First-principles data

When the aqueous oxidation of the Si-Si bond of Si(SiH3)(OH)2-SiH3 (a cluster model of silicon) by Br2 (3 further explicit waters, etchant at 1 mol/L, one-step oxidation) is calculated with ωB97M-V/SMD//B3LYP-D4 (remark: this method missed its lab check), the electronic energy of the reactant complex relative to the separated reactants is -42.8 kJ/mol, the electronic energy of the transition state relative to the separated reactants (2 Si-Br bonds form, Si-Si breaks and Br-Br breaks) is 4.3 kJ/mol and the electronic energy of the product complex relative to the separated reactants is -409.7 kJ/mol.
When an O atom (neighbours Ga at 1.82 Å (which has 4 O), In at 2.10 Å (6 O), In at 2.17 Å (3 O); 2.78 Å from the defect) at an O vacancy with one H 3.0 Å away (charge 0; as H on metal; the missing O was bonded to 2 Ga and 1 Zn; the metals nearest to the vacant site are Zn at 2.1 Å, In at 2.1 Å, In at 2.5 Å, Ga at 3.2 Å and Ga at 3.6 Å) in In-Ga-Zn oxide (amorphous, 2:3:1 metal atomic ratio) is calculated with r2SCAN (remark: not checked against measurements; a learned potential made the glass; this form is never the stable one in HSE06), the isotropic ¹⁷O hyperfine coupling is -65.8 MHz, the principal ¹⁷O hyperfine value (smallest in size) is -55.8 MHz, the principal ¹⁷O hyperfine value (middle in size) is -55.9 MHz and the principal ¹⁷O hyperfine value (largest in size) is -85.5 MHz.
We ran HSE06 ΔSCF on r²SCAN+rVV10 geometries on a C atom (in C10H10ClHf; bonded to H, 2 C and Hf; one of 10 alike) of reacted HfCp2Cl2 (split into C10H10ClHf (on O) and Cl (on Zr)) on hydroxylated monoclinic ZrO2(-111), with 4.5 bridging OH per nm² (coverage 0.75 per nm²) (remark: not checked against measurements; other products may be lower) and found that its core-level C 1s binding-energy shift (relative to C bonded to H, 2 C and Hf in gaseous HfCp2Cl2) is -0.57 eV.
When a Zn atom (bonded to 4 O; 3.01 Å from the defect) at interstitial H (charge -1; as a hydroxyl; nearest metals Zn at 2.2 Å, Zn at 2.2 Å, Zn at 2.6 Å, In at 2.7 Å and In at 2.9 Å) in amorphous In-Zn-O with In:Zn = 1:2 is calculated with r2SCAN (remark: not checked against measurements; a learned potential made the glass; it may ionize in a larger cell; metals trap two of the electrons, and in HSE06 such forms are almost never as stable as charge +1; without the cell's charged background, about 0.2 eV higher per unit of positive charge; with the core hole its sign may differ), the initial-state Zn 1s binding-energy shift (relative to its element's mean in the defect-free film) is 0.33 eV and the initial-state Zn 1s binding-energy shift (relative to the same atom without the defect) is 0.25 eV.